DFT results

clean Si(111)(2×2), adatom–rest-atom model, surface Si atom (bonded to 3 Si, and to Si of the adsorbate; 1.1 Å below the adsorbate-free surface's top heavy atom) beside reacted SiCl4 (split into Cl3Si (on Si) and Cl (on Si)), coverage 0.65 per nm² | PBEsol ΔSCF on r2SCAN+rVV10 geometries (remark: its lab check passed, but had no case like this; the real surface's full reconstruction is left out; other products may be lower) | Si 2p3/2 binding energy (referenced to the vacuum level of the adsorbate-free surface, calibrated to one measured line): 104.41 eV | Si 2p3/2 binding energy shift relative to the substrate peak: 0.18 eV
Si0.5Ge0.5(100)-(2×1) with the dangling bond of every dimer atom saturated by one Cl, surface Si atom (bonded to 3 Ge, and to F of the adsorbate; 3.3 Å below the adsorbate-free surface's top heavy atom) beside reacted ClF3 (split into Cl (on Si) and 3 × F (on Si)), coverage 0.82 per nm² | HSE06 ΔSCF on r2SCAN+rVV10 geometries (remark: one random arrangement of the alloy; other products may be lower) | Si 2p3/2 binding energy (referenced to the vacuum level of the adsorbate-free surface, calibrated to one measured line): 106.43 eV | Si 2p3/2 binding energy shift relative to the substrate peak: 0.99 eV
bare β-Si3N4 (0001) surface, Si atom (in C5H16NSi2; bonded to N and 2 C, and to N of the surface) of reacted SiMe3(NHSiMe3) (split into C5H16NSi2 (on N and Si) and CH3 (on Si)), coverage 0.67 per nm² | HSE06 ΔSCF on r2SCAN+rVV10 geometries (remark: its lab check passed, but had no case like this; the surface is metastable, as it has a lower form; other products may be lower) | Si 2p3/2 binding energy (referenced to the vacuum level of the adsorbate-free surface, calibrated to one measured line): 107.09 eV | Si 2p3/2 binding energy shift relative to the substrate peak: 0.28 eV
OH-terminated α-cristobalite SiO2(101) bearing 4.9 single Si–OH groups per square nanometer, Si atom (in a molecule with no bond to the surface; bonded to 2 H and 2 N) of intact adsorbed SiH2(NMe2)2, coverage 0.61 per nm² | PBEsol ΔSCF on r2SCAN+rVV10 geometries (remark: its lab check passed, but had no case like this) | Si 2p3/2 binding energy (referenced to the vacuum level of the adsorbate-free surface, calibrated to one measured line): 106.74 eV | Si 2p3/2 binding energy shift relative to the substrate peak: -1.66 eV
bare monoclinic HfO2(-111), Si atom (bonded to O and 3 C) of intact adsorbed SiMe3(OMe), coverage 0.76 per nm² | PBEsol ΔSCF on r2SCAN+rVV10 geometries (remark: its lab check passed, but had no case like this) | Si 2p3/2 binding energy (referenced to the vacuum level of the adsorbate-free surface, calibrated to one measured line): 106.74 eV
bare NiSi(010), in the setting Pnma, whose b is the shortest axis, surface Si atom (bonded to 4 Ni, and to N of the adsorbate; level with the adsorbate-free surface's top heavy atom) beside intact adsorbed pyrrole, coverage 0.89 per nm² | PBEsol ΔSCF on r2SCAN+rVV10 geometries (remark: its lab check passed, but had no case like this; the thin slab distorts; the surface is metastable, as it has a lower form) | Si 2p3/2 core-level binding energy (CLBE, Fermi-level reference, aligned to one measured peak): 100.00 eV | Si 2p3/2 binding energy shift relative to the substrate peak: 0.24 eV